Simulation summary

| crystal | symmetry | case | functional | remark | result |
|---|---|---|---|---|---|
| short-circuited Mo(110)/Hf<sub>0.5</sub>Zr<sub>0.5</sub>O<sub>2</sub>(001)/Mo(110) capacitor with a polar Pca2_1 film | - | 8 cation planes thick, ordered alloy, bcc Mo strained to fit the film, abrupt single-domain model, polarization counted from cubic fluorite, with Pt in place of the metal of the electrode's first plane at its top interface, at the top electrode | RPBE on r2SCAN+rVV10 geometries | the same calculation in r2SCAN+rVV10 missed its lab check; an electrode reconstructed; includes any change in the interface's bonding | change in the electron barrier on polarization switching (pointing away from the electrode minus toward it) -0.96 eV |
| α-quartz silicon dioxide | P3<sub>2</sub>21, no. 154 | Cu<sub>i</sub>–C<sub>O</sub> complex, charge +2, spin 1/2, about C1 symmetry, nucleus: O with 2 Si at 1.60 to 1.61 Å, 2.67 Å from the atom with the most spin | HSE06 | may be spin-contaminated | net p spin on the atom (in its PAW sphere) 0.027 electrons |
| monoclinic hafnium dioxide | P2<sub>1</sub>/c, no. 14 | W<sub>Hf</sub>–Si<sub>Hf</sub> complex, charge 0, spin 1, about C1 symmetry, nucleus: Si with 4 O at 1.65 to 1.72 Å, part of the defect, 3.65 Å from the atom with the most spin | PBEsol on HSE06 geometries | the isotropic part lacks core polarization | isotropic ²⁹Si hyperfine coupling a -17.6 MHz; axial ²⁹Si hyperfine coupling b (A∥ = a + 2b) -0.69 MHz |
| Cu | Fm-3m | step along [001] on the (110) surface, unreconstructed, one layer high | PBEsol | the same calculation in r2SCAN+rVV10 missed its lab check; not converged with the slab's thickness or the k-mesh; sensitive to numerical error, as the lowest step costs so little | ratio of step energies (this one's per length to that of the step along [1-10]) 15.89 |
| niobium trialuminide (NbAl<sub>3</sub>) | I4/mmm, no. 139 | D0₂₂, equal biaxial tensile strain within the (001) plane, zero stress along the plane normal | r²SCAN | - | biaxial modulus (at small strain) 349 GPa |
| intermediate in the aqueous oxidation of the Si-As bond of SiH2(OH)-AsH2 (a cluster model of arsenic-doped silicon) by peracetic acid with HF | - | 3 further explicit waters, etchant at 1 mol/L, its parts already together, multistep oxidation; at this point: adduct | B3LYP-D4/C-PCM | - | Si-As distance (bond to the leaving group) 2.477 Å |
| amorphous oxide with a metal composition of In:Ga:Zn = 1:2:1 | - | O atom (bonded to 1 In, 1 Ga and 1 Zn; 2.78 Å from the defect) at an O vacancy holding two H (charge +2; as one H on metal and a hydroxyl; the missing O was bonded to 2 Ga and 1 Zn; nearest metals Ga at 1.6 Å, Zn at 2.7 Å, Ga at 2.8 Å, Ga at 2.8 Å and Ga at 3.1 Å) | r²SCAN | not checked against measurements; a learned potential made the glass; without the cell's charged background, about 0.2 eV higher per unit of positive charge; with the core hole its sign may differ | initial-state O 1s binding-energy shift (relative to its element's mean in the defect-free film) -0.17 eV; initial-state O 1s binding-energy shift (relative to the same atom without the defect) 0.17 eV |
| amorphous oxide with a metal composition of In:Ga:Zn = 3:1:1 | - | O atom (neighbours Ga at 1.82 Å (which has 4 O), In at 2.11 Å (6 O), In at 2.19 Å (5 O)), defect-free, melt-quenched sample 7 | r²SCAN | not checked against measurements; a learned potential made the glass | initial-state O 1s binding-energy shift (relative to its element's mean in the defect-free film) 0.53 eV |
| MgZnO<sub>2</sub> in space group Pmc2₁ doped to 2.6×10²¹ cm⁻³ with Ge on the Mg sublattice (12.5% of sites) | - | ordered alloy supercell, periodic charge-neutral doping, pristine r2SCAN lattice constants, SOC not included | HSE06 on r2SCAN geometries | not checked against measurements; the host is distorted throughout the cell | theoretical gap between the doped cell's filled and empty bands (at the sampled k-points) 2.805 eV |
| free-standing 4-cation-layer film of hexagonal P-3m1 La<sub>2</sub>O<sub>3</sub> with (10-10) faces | - | Miller indices referred to a 3.9 × 3.9 × 6.1 Å cell, 2×1 surface cell, 2 H<sub>2</sub>O adsorbed per 48 Å² cell on each surface | LDA on r2SCAN+rVV10 geometries | not checked against measurements | energy relative to the bulk hexagonal (P-3m1) phase and free H2O at 0 K 1.4 meV per cation |
| amorphous-phase ZrSiO<sub>4</sub> | - | one Ar atom, at one cell's bottleneck, in a ring of 3 Zr, 3 Si and 6 O atoms, centred 0.77 Å from the nearest atom of the undisturbed glass, closest contact Ar to O 2.54 Å | rev-vdW-DF2 on r2SCAN+rVV10 geometries | not checked against measurements; a learned potential made the glass; bonds of the glass change | barrier to permeation (highest point of the easiest path through the glass, relative to the free gas) 4.04 eV; barrier to diffusion (highest point of the easiest path through the glass, relative to the lowest site) 3.42 eV |
| HfF<sub>4</sub>(-111) surface | - | reaction HfH3* + F* + H2(g) → HfH4* + HF(g) at a top Hf atom (originally bonded to 6 F), in-plane supercell area: 1.78 nm2 | rev-vdW-DF2//r2SCAN+rVV10 | not checked against measurements | reaction energy of the ligand's uptake 2.14 eV |
| one O atom on free-standing graphene with a six-atom hole (one ring) whose 6 rim atoms are replaced by O | - | permeation TS | RPBE-D3(0) on r2SCAN+rVV10 geometries | the top is that of leaving the landing site, not of the opening itself; changing places with one of the sheet's atoms may be far easier | net spin moment 1.98 μB |
| Ti_2 cluster on β-Si<sub>3</sub>N<sub>4</sub>(10-10) with 4.5 NH<sub>2</sub> and 4.5 NH groups per nm² | - | no chemical reaction with the support | PBEsol | the same calculation in r2SCAN+rVV10 missed its lab check; may include a change of the surface itself; rests on an intact structure that is metastable against reacting with the surface; the flat form isn't level | energy of the heaped or upright form less the flat-lying form 1.55 eV |
| tungsten carbide (WC) | P-6m2, no. 187 | cleavage fracture on (01-12) planes, WC structure, interlayer spacing of 0.41 Å at the cleavage plane before separation, one face C-terminated and the other W-terminated | r²SCAN | r2SCAN probably overstates the clean faces' magnetism | rigid separation energy (at a rigid opening of 0.15 Å) 0.386 J/m²; rigid separation energy (at a rigid opening of 0.3 Å) 1.306 J/m²; rigid separation energy (at a rigid opening of 0.45 Å) 2.481 J/m²; rigid separation energy (at a rigid opening of 0.53 Å) 3.145 J/m²; rigid separation energy (at a rigid opening of 0.6 Å) 3.726 J/m²; rigid separation energy (at a rigid opening of 0.8 Å) 5.306 J/m² |
| gaseous Se(NH2)(OtBu) | - | name: amido(tert-butoxo)selenium | PBE0-D3(BJ)//ωB97X-D3(BJ) | not checked against measurements | vertical ionization energy 8.33 eV; adiabatic ionization energy 7.69 eV; adiabatic electron affinity 0.29 eV; anion vertical detachment energy 2.07 eV |